Calculated properties

Task: estimate the GGA-PBEsol result for Al-Ta co-doped m-ZrO2 (P21/c), 3.12 cat% Al and 3.12 cat% Ta (stress-free, one quasi-random Zr30AlTaO64 cell) (remark: not checked against measurements).
Answer: one third of the trace of the optical dielectric tensor 5.29

Task: estimate the LDA result for tetragonal (P42/nmc) Hf0.5Zr0.5O2 co-doped with Y on 12.5% and Ge on 6.25% of the cation sites, with compensating vacancies on 3.12% of the O sites (stress-free, one quasi-random Hf13Zr13Y4Ge2O62 cell) (remark: not checked against measurements).
Answer: one third of the trace of the optical dielectric tensor 5.17

Q: What does GGA-PBEsol give for Y-doped tetragonal (P42/nmc) ZrO2 with Y on 6.25% of cation sites and compensating vacancies on 1.56% of O sites (clamped to the polar phase's (111) plane at +1% biaxial strain, in its own lowest orientation, one quasi-random Zr30Y2O63 cell) (remark: not checked against measurements)?
A: The one third of the trace of the optical dielectric tensor is 5.46.

Q: What does r2SCAN+rVV10 give for Sr-doped tetragonal (P42/nmc) ZrO2 with Sr on 6.25% of cation sites and compensating vacancies on 3.12% of O sites (clamped to the polar phase's (111) plane at -2% biaxial strain, in its own lowest orientation, one quasi-random Zr30Sr2O62 cell) (remark: not checked against measurements; the tetragonal cell is distorted, and is tetragonal only on average)?
A: The one third of the trace of the optical dielectric tensor is 4.96.

Q: What does LDA give for Sr-doped tetragonal (P42/nmc) ZrO2 with Sr on 3.12% of cation sites and compensating vacancies on 1.56% of O sites (clamped to the polar phase's (001) plane at -2% biaxial strain, in its own lowest orientation, one quasi-random Zr31SrO63 cell) (remark: not checked against measurements)?
A: The one third of the trace of the optical dielectric tensor is 5.52.

Task: estimate the LDA result for Gd-doped tetragonal (P42/nmc) Hf0.5Zr0.5O2 with Gd on 6.25% of cation sites and compensating vacancies on 1.56% of O sites (clamped to the polar phase's (111) plane at +2% biaxial strain, in its own lowest orientation, one quasi-random Hf15Zr15Gd2O63 cell) (remark: not checked against measurements; the tetragonal cell is distorted, and is tetragonal only on average).
Answer: one third of the trace of the optical dielectric tensor 5.25

Q: What does HSE give for polar orthorhombic (Pca21) Hf0.5Zr0.5O2 with La on 3.12% of the cation sites, Ga on 3.12% of the cation sites and compensating vacancies on 1.56% of the O sites (stress-free, one quasi-random Hf15Zr15LaGaO63 cell) (remark: not checked against measurements)?
A: The one third of the trace of the optical dielectric tensor is 4.53.

Q: What does LDA give for tetragonal (P42/nmc) HfO2 with Ni on 6.25% of the cation sites and compensating vacancies on 3.12% of the O sites (stress-free, one quasi-random Hf30Ni2O62 cell) (remark: not checked against measurements; the tetragonal cell is distorted, and is tetragonal only on average)?
A: The one third of the trace of the optical dielectric tensor is 5.26.